compound	space group	case	functional	remark	result
Zn4CaSi3	#123	neutral Zn_Si center (5-fold site), 32-atom cell	DFT (LDA)	-	density of states within about 0.4 eV of the Fermi level 0.226 states/eV per atom
SnSi7C2Ge6	#44	neutral Cu_i center, 32-atom cell	DFT-PBEsol	-	density of states within about 0.4 eV of the Fermi level 0.218 states/eV per atom
Ru3IrO8	#148	-	v2-sregTM	doubtful: the average over energy may be far from the value at the Fermi level itself, and can even change the other way	density of states within about 0.4 eV of the Fermi level 0.484 states/eV per atom
Sn2Pd	#225	-	DFT (LDA)	doubtful	density of states within about 0.4 eV of the Fermi level 0.395 states/eV per atom
CrVB2	#38	-	r2SCAN-L	-	density of states within about 0.4 eV of the Fermi level 0.539 states/eV per atom
A15 Mo3Ge	-	-	DFT (LDA)	-	density of states within about 0.4 eV of the Fermi level 0.493 states/eV per atom
Mo4Ti4C3N5	#156	B_N center (site 3 of 5), 6.67% B	DFT-PBEsol	-	density of states within about 0.4 eV of the Fermi level 0.520 states/eV per atom
MoPt3Pd3	P63/m	-	r2SCAN+rVV10	-	density of states within about 0.4 eV of the Fermi level 0.820 states/eV per atom
In3Au4Sb	#25	Hg_Au center (next to 2 Au, 3 In and 4 Sb), 25% Hg	r2SCAN+SOC	-	density of states within about 0.4 eV of the Fermi level 0.362 states/eV per atom
Bi3Zr4	#220	-	r2SCAN+SOC	-	density of states within about 0.4 eV of the Fermi level 0.741 states/eV per atom
Ti2PtPdGa2	P-6m2	Ge substituting for Ga (next to 3 Pd, 2 Pt and 6 Ti), 1 in 12	DFT-PBEsol	-	density of states within about 0.4 eV of the Fermi level 0.681 states/eV per atom
BaSrZn2	R3m	-	DFT-PBEsol	-	density of states within about 0.4 eV of the Fermi level 0.960 states/eV per atom
MnCu2AgSe4	#121	S_Se center, 6.25% S	DFT-PBEsol	-	density of states within about 0.4 eV of the Fermi level 0.518 states/eV per atom; spin polarisation near the Fermi level 46.52 %; net spin moment of the cell 8.21 μB; largest spin moment on one atom 2.614 μB
In5AuLa	#123	neutral In_La center, 28-atom cell	DFT-r2SCAN	-	density of states within about 0.4 eV of the Fermi level 0.425 states/eV per atom
Mn8NbHf3	#156	-	HISS	-	density of states within about 0.4 eV of the Fermi level 0.273 states/eV per atom; spin polarisation near the Fermi level 14.42 %; largest spin moment on one atom 3.490 μB
Ti2ZrC3	#139	N_C center (next to 2 Ti and 4 Zr), 1 in 15	DFT-r2SCAN	-	density of states within about 0.4 eV of the Fermi level 0.156 states/eV per atom
Se	Pm-3m	P substituting for Se, 1 in 32	DFT-HSE06	-	density of states within about 0.4 eV of the Fermi level 0.454 states/eV per atom
Pt3V12As	#47	neutral Va_V center (site 4 of 5), 32-atom cell	DFT-r2SCAN	-	density of states within about 0.4 eV of the Fermi level 1.034 states/eV per atom
CuF3 (copper(III) fluoride)	#204	neutral Cu_i center, 32-atom cell	DFT-HSE06	-	density of states within about 0.4 eV of the Fermi level 0.318 states/eV per atom
La2YGaN	P4/mmm	-	DFT-PBEsol	-	density of states within about 0.4 eV of the Fermi level 0.526 states/eV per atom
LTO NiLa2O4	-	Eu_La center, 25% Eu	DFT-r2SCAN	doubtful: the cell isn't fully relaxed	density of states within about 0.4 eV of the Fermi level 0.228 states/eV per atom; spin polarisation near the Fermi level 99.81 %; net spin moment of the cell 10 μB; largest spin moment on one atom 6.437 μB
Al2RhTa	#123	Ti_Ta center, 1 in 8	TPSS	-	density of states within about 0.4 eV of the Fermi level 0.338 states/eV per atom
La2Au3ZnGa4	P-4m2	Ge substituting for Ga (site 1 of 3), 1 in 16	DFT-HSE06	-	density of states within about 0.4 eV of the Fermi level 0.363 states/eV per atom
GaMnMoC	#186	-	DFT-r2SCAN	-	density of states within about 0.4 eV of the Fermi level 0.465 states/eV per atom; spin polarisation near the Fermi level -25.57 %; largest spin moment on one atom 2.419 μB
Au2NiFe	#99	-	DFT-HSE06	-	density of states within about 0.4 eV of the Fermi level 0.329 states/eV per atom; spin polarisation near the Fermi level -30.58 %; largest spin moment on one atom 3.467 μB
Zr5Pb3Sb	P63/mcm	Al substituting for Pb, 1 in 12	DFT (LDA)	-	density of states within about 0.4 eV of the Fermi level 0.551 states/eV per atom
Al2CuRh3	#123	-	DFT-PBEsol	-	density of states within about 0.4 eV of the Fermi level 0.598 states/eV per atom
Zn2NbHf	#123	Sc_Hf center, 1 in 8	HSE03	-	density of states within about 0.4 eV of the Fermi level 0.487 states/eV per atom
Ni9Y2Mg	#12	La_Y center, 1 in 6	DFT-r2SCAN	-	density of states within about 0.4 eV of the Fermi level 0.785 states/eV per atom; spin polarisation near the Fermi level -38.05 %; net spin moment of the cell 6.985 μB; largest spin moment on one atom 0.438 μB
In6Ni	#123	Cd_In center (site 3 of 3), 1 in 24	HISS	-	density of states within about 0.4 eV of the Fermi level 0.385 states/eV per atom
Pt5Ni3Si8Ge8	#139	-	SOGGA	-	density of states within about 0.4 eV of the Fermi level 0.359 states/eV per atom
PtIr7	#225	neutral Pt_Ir center (next to 10 Ir and 2 Pt), 32-atom cell	DFT (LDA)	-	density of states within about 0.4 eV of the Fermi level 1.098 states/eV per atom